## monoclinic hafnium dioxide, interstitial N (Nᵢ), charge 0, spin 1/2, about C1 symmetry, nucleus: N with 1 O at 1.39 Å and 3 Hf at 2.19 to 2.77 Å, part of the defect and with the most spin
DD-PBE0 on HSE06 geometries results
isotropic ¹⁴N hyperfine coupling a: 23.8 MHz
axial ¹⁴N hyperfine coupling b (A∥ = a + 2b): 37.9 MHz
quadrupole coupling eQVzz/h of ¹⁴N: -6.22 MHz
net spin on the atom (in its Voronoi cell): 0.705 electrons

## beta-trisilicon tetranitride, Ge dopant on a N site (Ge_N), charge -2, spin 1/2, on the N site with 3 Si at a mean 1.74 Å, about Cs symmetry, nucleus: N with 3 Si at 1.72 to 1.76 Å, 3.09 Å from the atom with the most spin
HSE results
remark: this charge is never the stable one
isotropic ¹⁴N hyperfine coupling a: 29.0 MHz
axial ¹⁴N hyperfine coupling b (A∥ = a + 2b): 1.76 MHz
quadrupole coupling eQVzz/h of ¹⁴N: -2.30 MHz
field-gradient asymmetry η: 0.06
net spin on the atom (in its Voronoi cell): 0.057 electrons
net s spin on the atom (in its PAW sphere): 0.009 electrons

## wurtzite gallium(III) nitride [P6₃mc, hexagonal], Ge dopant on a N site (Ge_N), charge +2, spin 3/2, about C3v symmetry, nucleus: N with 4 Ga at 1.90 to 1.97 Å, 3.25 Å from the atom with the most spin, mean of 6 alike
DD-PBE0 on HSE06 geometries results
isotropic ¹⁴N hyperfine coupling a: 3.21 MHz
axial ¹⁴N hyperfine coupling b (A∥ = a + 2b): 1.53 MHz
quadrupole coupling eQVzz/h of ¹⁴N: 0.45 MHz
net spin on the atom (in its Voronoi cell): 0.084 electrons

## sinoite (disilicon dinitride oxide), H–vacancy complex (Hᵢ–V_Si), charge -2, spin 1/2, about C1 symmetry, nucleus: N with 3 Si at 1.72 to 1.75 Å, 2.65 Å from the atom with the most spin
PBEsol on HSE06 geometries results
isotropic ¹⁴N hyperfine coupling a: 7.14 MHz
axial ¹⁴N hyperfine coupling b (A∥ = a + 2b): 5.14 MHz
quadrupole coupling eQVzz/h of ¹⁴N: -1.64 MHz
net spin on the atom (in its Voronoi cell): 0.097 electrons

## wurtzite aluminium nitride, As dopant on a N site (As_N), charge +2, spin 1, about Cs symmetry, nucleus: N with 4 Al at 1.85 to 1.90 Å, 3.02 Å from the atom with the most spin
HSE results
isotropic ¹⁴N hyperfine coupling a: 3.62 MHz
axial ¹⁴N hyperfine coupling b (A∥ = a + 2b): 2.00 MHz
quadrupole coupling eQVzz/h of ¹⁴N: 0.26 MHz
field-gradient asymmetry η: 0.66
net spin on the atom (in its Voronoi cell): 0.072 electrons
net s spin on the atom (in its PAW sphere): 0.003 electrons

## boron nitride [F4̄3m, cubic], interstitial B (Bᵢ), charge +2, spin 1/2, about C3v symmetry, nucleus: N with 4 B at 1.50 to 1.59 Å, 2.49 Å from the atom with the most spin, mean of 3 alike
DD-PBE0 on HSE06 geometries results
remark: this charge is never the stable one
isotropic ¹⁴N hyperfine coupling a: 9.43 MHz
axial ¹⁴N hyperfine coupling b (A∥ = a + 2b): 1.33 MHz
quadrupole coupling eQVzz/h of ¹⁴N: 0.46 MHz
net spin on the atom (in its Voronoi cell): 0.023 electrons

## hafnium orthosilicate [I4₁/amd, tetragonal], H–N complex (Hᵢ–N_O), charge -1, spin 1/2, about C1 symmetry, nucleus: N with 1 H at 1.03 Å, 1 Si at 1.70 Å and 2 Hf at 2.18 to 2.28 Å, part of the defect, 3.86 Å from the atom with the most spin
HSE results
remark: this charge is never the stable one
isotropic ¹⁴N hyperfine coupling a: -0.17 MHz
axial ¹⁴N hyperfine coupling b (A∥ = a + 2b): 0.08 MHz
quadrupole coupling eQVzz/h of ¹⁴N: 2.22 MHz
field-gradient asymmetry η: 0.52
net spin on the atom (in its Voronoi cell): 0.001 electrons

## diamond (carbon), substitutional N impurity (N_C), charge 0, spin 1/2, about C3v symmetry, nucleus: N with 3 C at 1.47 Å, part of the defect, 2.04 Å from the atom with the most spin
PBEsol on HSE06 geometries results
isotropic ¹⁴N hyperfine coupling a: 76.0 MHz
axial ¹⁴N hyperfine coupling b (A∥ = a + 2b): 10.1 MHz
quadrupole coupling eQVzz/h of ¹⁴N: -5.05 MHz
net spin on the atom (in its Voronoi cell): 0.179 electrons